Computed values

formula, space group, functional, result
WC-type ruthenium monoboride, -, r²SCAN, εd of occupied Ru states -3.64 eV
La4MgMo2O12, No. 2, derived from the RPA on the spins' coupling (on r²SCAN+U's orbitals), ΔE_RPA = E(FM) − E(lowest antiparallel order) 3 meV per magnetic atom
MgIn2GeO6, No. 146, r²SCAN+U, magnetic moment per atom 0.00 μB per atom
Sr3Co2O6, Cmce, r²SCAN+U, cell volume per atom 13.7 A^3/atom